{"formula": "2H-AlN", "case": "O replacing N, q = +1", "xc": "r2SCAN", "remark": "such values missed their lab check", "initial-state N 1s binding-energy shift from the perfect crystal (mean over 3 atoms 3.0 Å from the defect's centre) [eV]": 0.60, "initial-state N 1s binding-energy shift from the perfect crystal (mean over 8 atoms 3.1 Å from the defect's centre) [eV]": 0.59}
{"formula": "amorphous 2:1:3 indium-gallium-zinc oxide", "case": "In atom (bonded to 5 O; 3.14 Å from the defect) at an O vacancy (charge +2; the missing O was bonded to 2 In and 2 Zn; nearest metals Zn at 2.5 Å, Zn at 2.5 Å, In at 2.5 Å, In at 3.0 Å and Zn at 3.1 Å)", "xc": "LAK on r²SCAN geometries", "remark": "such values missed their lab check, which had only other elements; a learned potential made the glass", "quadrupole coupling C_Q of ¹¹⁵In [MHz]": 211}
{"formula": "bare TiN film surface, (100) orientation", "case": "reaction Hf(NMe2)3* → Hf(NMe2)2* + NMe2* (further dissociation; following Hf(NMe2)4 → Hf(NMe2)3* + NMe2*; the grafted Hf is bonded to one N of the surface), lateral cell area of 1.16 nm²", "xc": "r²SCAN+rVV10", "remark": "not checked against measurements; its electronic state is in doubt", "reaction energy (to the product, at the best site found) [eV]": 1.86}
{"formula": "reaction Ni(dmap)2* → Ni(dmap)* + dmap* on Al/Ni-terminated NiAl(110)", "case": "dmap: 1-dimethylamino-2-propoxide", "xc": "rev-vdW-DF2", "remark": "the barrier may be far too high, as the path may not begin at the reactant's lowest pose; DFT didn't follow the whole path", "Ni-O distance in the transition state (breaking bond) [Å]": 1.93, "magnitude of the transition state's imaginary frequency (rigid slab) [cm-1]": 79, "net Bader charge on the adsorbate in the transition state [e]": -0.42, "zero-point correction to the forward barrier [eV]": -0.02}